DFT results

Ga5PAs2Sb2 (R3m), (11-20) facet, 6.2 Å thin film by PBEsol (remark: doubtful: the gap is so narrow that the bands may be crossed or inverted) -> calculated Eg 0.12 eV
berndtite (tin disulfide) (P-3m1), two-dimensional (2D) nanosheet, 2 layers thick by HSE06@PBE -> calculated Eg 2.31 eV [lab value: SnS2 (P-3m1): band gap = 2.27 eV (monolayer)]